Nb6WAl in Pm-3 by WC (remark: doubtful: it includes the strain energy of another functional's geometry) => formation energy per atom -0.11 eV atom⁻¹
NaSbSe2 in R-3m by HSE => lowest zone-center optical phonon frequency (negative if imaginary) 32.14 cm-1
tetragonal ZnLu$_{2}$La in P4mm, #99, in the unit cell of LaSc$_{2}$Zn by r²SCAN => bulk resistivity at room temperature 80.3 μΩ cm
tetragonal Nb$_{2}$As in I4/mmm, #139 by HSE (remark: doubtful: the cell is unstable against strain in DFT) => elastic modulus C$_{11}$ 171.3 GPa, elastic modulus C$_{12}$ 223.7 GPa, elastic modulus C$_{13}$ 142.7 GPa, elastic modulus C$_{33}$ 371.7 GPa, elastic modulus C$_{44}$ 70.25 GPa
cubic NiZn$_{3}$Ru$_{4}$P$_{4}$ in P-43m, #215 by r²SCAN (remark: without LO-TO splitting) => top zone-centre optical mode 393 cm-1
Na2InGaS4 in I-4 by GGA-PBEsol (remark: without LO-TO splitting) => top zone-centre optical mode 352 cm-1
AuAg2Zn in P4/mmm by HISS => density of states N(E) averaged over approximately E$_{F}$ ± 0.2 eV 0.278 states/eV per atom, mean Fermi speed 11.63 10⁵ m/s
Rb2PbZn2S4 in C2/m by r²SCAN => density ρ 4.468 g/cm3, nearest-neighbor distance averaged over all atoms 2.627 angstrom, a 15.83 angstrom, lattice parameter b 4.047 angstrom, c 7.915 angstrom, conventional unit cell angle β 110.9 degrees
hexagonal InTi$_{5}$ in P-62m, #189 by HSE => volume per atom 17.7 Å3/atom
orthorhombic CuKS in Cmcm, #63 by r²SCAN => lowest zone-center optical phonon frequency (negative if imaginary) 64.40 cm-1, directionally averaged lattice thermal conductivity κ$_{L}$ at 300 K 4.566 W/mK, orientation-averaged phonon thermal conductivity at 300 K for isotopically pure material 4.674 W/mK
RbIr2As2 in I4/mmm by DFT-LDA => volume per atom 21.0 Å3/atom
orthorhombic MgCa$_{4}$Te$_{4}$S in Immm, #71 by MS-PBEl => formation energy per atom -1.59 eV atom⁻¹
rhombohedral Zn$_{4}$BeSSe$_{4}$ in R3m, #160 by r²SCAN => formation energy per atom -0.87 eV atom⁻¹
rhombohedral Mo$_{3}$Nb$_{2}$ in R-3m, #166, 6 GPa by GGA-PBEsol => volume per atom 15.7 Å3/atom
CaLi2S2 in P-3m1 by rev-vdW-DF2 => conduction-band effective mass 0.71 m_0
tetragonal NiZnMg$_{2}$ in P4/mmm, #123 by HSE (remark: doubtful: it includes the strain energy of another functional's geometry) => formation energy per atom -0.09 eV atom⁻¹